According to HSE06, N substituting for O near the a-Al2O3/a-InGaZnO4 interface (d = 1.8 Å from interface 2 into a-InGaZnO4, first shell 2 In / 2 Zn) (remark: one site in one model; one charge is only metastable; the glass itself may hold the carrier; includes a wider rearrangement of the stack; not converged with the cell's size; an unsure charge correction; this method missed its lab check; includes rebonding) has a vertical level above valence band of amorphous InGaZnO4 (charge +3 to +4) of 0.91 eV, a relaxation energy after the vertical transition (charge +3 to +4) of 1.79 eV and a mass-weighted displacement ΔQ between the charge states (+4/+3) of 7.6 amu^½ Å.